First-principles data

## CsRb2Ag3Sb2 in R-3m
r²SCAN results
second-order elastic constant C33: 34.16 GPa
second-order elastic constant C44: 12.53 GPa
ν_VRH: 0.289
v_L (polycrystal): 2.491 km s⁻¹
S-wave velocity of the polycrystalline material: 1.358 km s⁻¹
elastic-constant Debye temperature T_D: 137.9 K

## Rb2CdCl2Br2 in I4/mmm
PBEsol results
second-order elastic constant C33: 34.34 GPa
second-order elastic constant C44: 4.19 GPa
ν_VRH: 0.326
v_L (polycrystal): 2.828 km s⁻¹
S-wave velocity of the polycrystalline material: 1.436 km s⁻¹
elastic-constant Debye temperature T_D: 150.2 K

## Sc6GaN7 in I4/mmm
PBEsol results
second-order elastic constant C33: 402.8 GPa
second-order elastic constant C44: 162.5 GPa
ν_VRH: 0.203

## CaY2AlO in P4/mmm
HSE06 results
second-order elastic constant C33: 136.1 GPa
second-order elastic constant C44: 61.05 GPa
ν_VRH: 0.201
v_L (polycrystal): 6.158 km s⁻¹
S-wave velocity of the polycrystalline material: 3.768 km s⁻¹
elastic-constant Debye temperature T_D: 447.1 K

## MgSc3In2 in P-3m1
PBEsol results
second-order elastic constant C33: 160.2 GPa
second-order elastic constant C44: 27.84 GPa
ν_VRH: 0.307
v_L (polycrystal): 4.683 km s⁻¹
S-wave velocity of the polycrystalline material: 2.470 km s⁻¹
elastic-constant Debye temperature T_D: 295.0 K

## ScRu2P2 in I4/mmm
PBEsol results
second-order elastic constant C33: 343.0 GPa
second-order elastic constant C44: 71.64 GPa
ν_VRH: 0.290
v_L (polycrystal): 6.874 km s⁻¹
S-wave velocity of the polycrystalline material: 3.737 km s⁻¹
elastic-constant Debye temperature T_D: 509.4 K

## ZrHf2Se6 in P-31m
r²SCAN+D3(BJ) results
second-order elastic constant C33: 38.03 GPa
second-order elastic constant C44: 11.11 GPa
ν_VRH: 0.215

## Ru5Ni2Al7 in P4/mmm
HSE06 results
second-order elastic constant C33: 369.9 GPa
second-order elastic constant C44: 116.8 GPa
ν_VRH: 0.256

## Rh5Zn in P4/mmm
PBEsol results
second-order elastic constant C33: 343.1 GPa
second-order elastic constant C44: 158.0 GPa
ν_VRH: 0.280
v_L (polycrystal): 5.998 km s⁻¹
S-wave velocity of the polycrystalline material: 3.318 km s⁻¹
elastic-constant Debye temperature T_D: 462.9 K

## RbTlZn2Sb2 in P-3m1
PBEsol results
second-order elastic constant C33: 29.84 GPa
second-order elastic constant C44: 13.66 GPa
ν_VRH: 0.262
v_L (polycrystal): 2.973 km s⁻¹
S-wave velocity of the polycrystalline material: 1.689 km s⁻¹
elastic-constant Debye temperature T_D: 179.5 K

## NbPd3 in P63/mmc
PBEsol results
second-order elastic constant C33: 377.2 GPa
second-order elastic constant C44: 66.10 GPa
ν_VRH: 0.318
v_L (polycrystal): 5.534 km s⁻¹
S-wave velocity of the polycrystalline material: 2.856 km s⁻¹
elastic-constant Debye temperature T_D: 386.1 K

## BeCd4S5 in I-4
r²SCAN results
second-order elastic constant C33: 87.76 GPa
second-order elastic constant C44: 32.41 GPa
ν_VRH: 0.346
v_L (polycrystal): 4.648 km s⁻¹
S-wave velocity of the polycrystalline material: 2.257 km s⁻¹
elastic-constant Debye temperature T_D: 266.6 K

## W2TiSiC4 in P3m1
PBEsol results
second-order elastic constant C33: 345.9 GPa
second-order elastic constant C44: 47.18 GPa
ν_VRH: 0.372
v_L (polycrystal): 5.961 km s⁻¹
S-wave velocity of the polycrystalline material: 2.691 km s⁻¹
elastic-constant Debye temperature T_D: 393.8 K

## ZrNbW2N4 in P-6m2
PBEsol results
second-order elastic constant C33: 574.6 GPa
second-order elastic constant C44: 139.8 GPa
ν_VRH: 0.282
v_L (polycrystal): 6.876 km s⁻¹
S-wave velocity of the polycrystalline material: 3.787 km s⁻¹
elastic-constant Debye temperature T_D: 574.3 K

## ThCuAsO in P4/nmm
SG4 results
second-order elastic constant C33: 170.0 GPa
second-order elastic constant C44: 84.36 GPa
ν_VRH: 0.274
v_L (polycrystal): 4.920 km s⁻¹
S-wave velocity of the polycrystalline material: 2.744 km s⁻¹
elastic-constant Debye temperature T_D: 360.7 K

## BaAl2Ti2O8 in P-3
PBEsol results
second-order elastic constant C33: 100.6 GPa
second-order elastic constant C44: 23.72 GPa
ν_VRH: 0.338
v_L (polycrystal): 5.894 km s⁻¹
S-wave velocity of the polycrystalline material: 2.915 km s⁻¹
elastic-constant Debye temperature T_D: 385.1 K